First-principles data

Crystal & Symmetry & System & Theory & Remark & Result \\
\hline
bare zinc-blende ZnS(110) & - & O atom (bonded to H and C; donating an H bond to O) of intact adsorbed acetylacetone (enol), coverage 0.82 per nm² & r2SCAN on r2SCAN+rVV10 geometries & - & Bader charge of O (ground state) -1.25 e; Bader charge of O (with the core hole, counting its charge) -0.80 e; adsorbate's gain of Bader electrons with the core hole (which overstates the charge transfer) 0.16 \\
rhombohedral lanthanum aluminium oxide & R$\bar{3}$c & manganese substitutional on aluminum, net spin 3 μB at charge +1 and 4 μB at charge 0 & HSE06 & such barriers missed their lab check, and real ones can be far lower & Marcus capture barrier (electron capture at charge +1) 0.43 eV; classical capture barrier from the configuration-coordinate curves (hole capture at charge 0) 0.35 eV; Marcus capture barrier (hole capture at charge 0) 0.24 eV \\